{"compound": "Mn2Co3Al", "space_group": "Cmmm", "system": "uniaxial strain ∥ [001]: +0.5%", "method": "PBEsol+DMFT", "maximum long-time d-shell magnetic moment in the paramagnetic phase [μB]": 3.150, "max. instantaneous d moment [μB]": 3.396}
{"compound": "Ta2Co2SiGe", "space_group": "Pm", "method": "MACE-MPA-0 (machine-learned potential)", "frequency of the lowest Γ-point optical mode (negative values denote imaginary frequencies) [cm-1]": 91.16}
{"compound": "PtNb2S6", "space_group": "C2/m", "system": "+2.4% isotropic strain within the (001) plane", "method": "r2SCAN+D3(BJ)", "distance from niobium to the furthest atom in its first coordination sphere [Å]": 2.598, "out-of-plane strain normal to (001) [%]": -0.626}
{"compound": "Li9Mg2CoO3", "space_group": "P-3m1", "method": "vdW-DF-cx", "density of states within about 0.4 eV of the Fermi energy [states/eV per atom]": 0.520, "spin polarization near E_F [%]": -52.64, "max. atomic spin moment m_s [μB]": 1.502}
{"compound": "MgCd3Zn2S6", "space_group": "P3m1", "system": "under biaxial strain of -3% in the (11-20) plane, other dimensions fixed", "method": "DFT-HSE06", "theoretical lowest direct band-gap energy E_dir [eV]": 2.628, "directionally averaged hole effective mass (harmonic mean) [m0]": 0.610, "avg. in-plane stress (+ = tension) [GPa]": -4.871}
{"compound": "Sn3P4", "space_group": "P-43m", "system": "-0.8% isotropic strain within the (111) plane", "method": "DFT-HSE06", "cell volume per atom [Å^3/atom]": 24.7}
{"compound": "Sc2FeRu3C2P2", "space_group": "Cm", "system": "-0.8% isotropic strain within the (100) plane", "method": "DFT-r2SCAN", "density of states within about 0.2 eV of the Fermi energy [states/eV per atom]": 0.380, "energy difference ΔE with respect to the unstrained lattice [meV atom⁻¹]": 1.494, "avg. in-plane stress (+ = tension) [GPa]": -2.133}
{"compound": "CrMoRu6", "space_group": "P-6m2", "system": "uniaxial strain ∥ [11-20]: +2%", "method": "DFT-r2SCAN", "c-axis length [Å]": 4.242, "calculated density [g cm⁻³]": 11.47, "average nearest-neighbor distance [Å]": 2.630, "min. Mo–1NN distance [Å]": 2.642, "distance from molybdenum to the furthest atom in its first coordination sphere [Å]": 2.762, "average strain perpendicular to the loading direction [%]": -0.521}